| compound | symmetry | system | measured | theory | remark | net magnetic moment μ [μ_B/atom] |
|---|---|---|---|---|---|---|
| Mn<sub>6</sub>ZnAlC<sub>2</sub> | P4/mmm | - | - | WC | - | 0.92 |
| Zr<sub>3</sub>Mn<sub>3</sub>Bi<sub>2</sub> | R32 | spins ferromagnetic | - | AM05 | - | 0.80 |
| tetragonal SRO | I4/mcm | - | SrRuO3 (orthorhombic perovskite, Pnma): saturation moment per atom = 0.28 μB | PBEsol | - | 0.33 |
| Li<sub>5</sub>Zr<sub>2</sub>Co<sub>3</sub>O<sub>10</sub> | P1 | - | - | PBE+U | - | 0.20 |
| Y<sub>2</sub>FeAlO<sub>6</sub> | P4/mmm | on the lattice of La2FeAlO6 | - | PBE | doubtful | 0.23 |
| hexagonal W3ReSe8 | P-6m2, #187 | - | - | HSE06 | - | 0.08 |
| NaFeSn<sub>2</sub>O<sub>6</sub> | C2/c | -0.8% biaxial strain in the (001) plane | - | optB88-vdW | not the ground state | 0.50 |
| BaMnO<sub>3</sub> (barium manganite) | R3m | +3% biaxial strain in the (0001) plane | - | mBJ | - | 0.20 |